Calculated properties

Compound, Symmetry, System, Functional, Remark, Result
ScGa2N3, "Cmc2_1, #36", -, r²SCAN+D3(BJ)-ATM+SOC, doubtful: it includes the strain energy of another functional's geometry, enthalpy of formation -1.07 eV per atom
NbSn3S8, "C2/m, #12", "ultrathin sheet, 1L nanosheet", rVV10, -, enthalpy of formation -0.54 eV per atom
WSeS, C2/m, -, GFN1-xTB (tight binding), doubtful: it includes the strain energy of another functional's geometry, mixing enthalpy with respect to P63/mmc WSe2 and P63/mmc WS2 -19.91 meV/atom
(110)-oriented SrPtO3 surface, "Cmcm, #63", 9.2 Å thin film, HSE06, -, electron affinity (EA) 3.94 eV
Sr3CoC3N3, "P6_3/m, #176", -, N12-SX, -, theoretical band-gap energy 1.81 eV
BaPtIn5, "P4/mmm, #123", "neutral In vacancy (VIn) (3-fold site), 28-atom supercell", HSE06, -, "near-Fermi-level density of states (DOS, window half-width ≈ 0.4 eV) 0.360 states/eV per atom"
WMo4S4Se6, Cm, -, MACE-MPA-0+D3(BJ) (machine-learned potential), without LO-TO splitting, highest-frequency Γ mode without LO–TO splitting 413 cm-1
RuCo2Ni2Si10, "I4/mmm, #139", -, r²SCAN, -, length of lattice vector a 3.786 Å; lattice parameter c 27.42 Å
Ca4Ag3PdZn2, C2, -, HSE06, -, enthalpy of formation -0.39 eV per atom
(100)-oriented UAsS surface, "P4/nmm, #129", 3.8 Å thin film, PBEsol, -, mean NN distance 2.690 Å; distance between the top and bottom atomic planes of the slab 2.523 Å; minimum distance between any two atoms 2.659 Å
YNiB4, I4/mmm, "neutral Y vacancy (site 2 of 2), 24-atom cell, from the pure elements", LDA, doubtful: it includes the strain energy of another functional's geometry, E_f 5.66 eV
Ba2TaNbO6, Fm-3m, -, SCAN+rVV10, doubtful, "near-Fermi-level density of states (DOS, window half-width ≈ 0.4 eV) 0.308 states/eV per atom"
Cs3H2F, "I4/mmm, #139", -, PET-MAD-S 1.6 (machine-learned potential), -, C44 5.06 GPa; VRH Poisson's ratio 0.221; polycrystalline longitudinal sound velocity 2.476 km s⁻¹; transverse elastic wave velocity in the polycrystal 1.482 km s⁻¹; Debye temperature ΘD from the average sound velocity 157.0 K
BaSrSn3O8, Cm, -, PBEsol, -, theoretical band-gap energy 2.18 eV
Tl2Pb2Se3, "C2/m, #12", -, HSE06, -, theoretical Eg^dir 1.206 eV
Sn2PtS6, "C2/m, #12", "ultrathin sheet, 2-layer", rVV10, -, cleavage energy 0.40 J/m²
CrFe2Rh, "I4/mmm, #139", -, r²SCAN-L, doubtful, net magnetic moment μ 0.69 Bohr magnetons per atom
ScInAl, -, "slab cut parallel to the (11-20) plane, film thickness ~14 Å", HISS, -, vacuum work function 4.30 eV
Pt4Au, "I4/m, #87", -, r²SCAN+SOC, doubtful: it includes the strain energy of another functional's geometry, enthalpy of formation 0.05 eV per atom
Rh4Sn3Sb, "Pm, #6", "neutral interstitial Sn (Sn_i), vs. pure elements, 32 atoms/cell", r²SCAN+SOC, doubtful: it includes the strain energy of another functional's geometry, E_f 3.02 eV
SrZn2F6, "P-31m, #162", -, PET-MAD-S 1.6 (machine-learned potential), -, Hill shear modulus 27.01 GPa; Hill-averaged Young's modulus 72.26 GPa; C11 115.3 GPa; C12 64.31 GPa; C13 58.17 GPa; C33 86.17 GPa
Y2Cu4GaAl3, "P-4m2, #115", -, r²SCAN, -, length of lattice vector a 4.102 Å; lattice parameter c 10.11 Å
NbTiS2Se2, "C2/m, #12", -, PBEsol+DMFT, -, largest local d moment surviving at long times in the paramagnet 0.156 μ_B; largest equal-time local magnetic moment of any d shell 1.706 μ_B; mass enhancement factor 1.086
ErSF, P4/nmm, "(100) surface, 3.7 Å film", v2-sregTM, not the ground state, net magnetic moment μ 1.00 Bohr magnetons per atom
Co3PtNi2, -, "slab cut parallel to the (100) plane, about 11 Å thick, orientation given in the ordered crystal's axes, with copper in place of the outermost nickel", r²SCAN, -, net magnetic moment μ 1.14 Bohr magnetons per atom
(10-10)-oriented TiNb2Mo4Al surface, "R-3m, #166", 3.9 Å thin film, r²SCAN, -, mean NN distance 2.480 Å; distance between the top and bottom atomic planes of the slab 3.156 Å; minimum distance between any two atoms 2.283 Å
TiTaW2, "F-43m, #216", -, PBEsol, -, enthalpy of formation -0.04 eV per atom
KNa2YCl6, "R3, #146", "neutral Y antisite on the Na site (YNa) (site 2 of 2), 30-atom supercell", sX-LDA, -, theoretical maximum bandgap in the neighbourhood of the Fermi energy 5.404 eV; theoretical energy separation between the highest filled and lowest empty states 0.365 eV
Sr2PdCuAs4, -, "slab cut parallel to the (110) plane, about 8 Å thick, orientation given in the ordered crystal's axes, with nickel in place of the outermost palladium", HSE06, -, "near-Fermi-level density of states (DOS, window half-width ≈ 0.2 eV) 0.317 states/eV per atom"
LaCu2Al3, "P6/mmm, #191", "Ag-on-Cu substitution (AgCu), 1/18 substitution", r²SCAN, -, substitutional energy 0.31 eV
CoPd2PtNi8B4, "Cm, #8", -, PBEsol, -, net magnetic moment μ 0.08 Bohr magnetons per atom
Fe2Pd5, "P-1, #2", -, PBEsol, -, "near-Fermi-level density of states (DOS, window half-width ≈ 0.4 eV) 0.842 states/eV per atom; spin polarization ratio near the Fermi energy -55.07 %; largest local magnetic moment (spin contribution) 3.196 μ_B"